Calculated properties

At the MACE-MPA-0 (machine-learned potential) level, Y6Sb3Te2Se in C2/m shows a volume of 29 Å³ per atom.
According to N12, orthorhombic Al<sub>3</sub>As<sub>2</sub>Sb in Imm2 has a bulk modulus B of 67 GPa.